Computed values

Zr$_2$Nb$_2$WC$_5$ [R$\bar{3}$m] by r²SCAN -> density of electronic states g(E) within roughly 0.2 eV on either side of the Fermi level 0.303 states/eV per atom